DFT results

[HISS] Au3SnSb2 in Fmmm, no. 69: electronic DOS in a window of about ±0.4 eV centered on the Fermi energy = 0.318 states/eV per atom